When zirconium diselenide (P2₁/c) is calculated with DFT (LDA) (remark: doubtful: it includes the strain energy of another functional's geometry), the ΔE relative to P42/nmc is -185.3 meV per atom.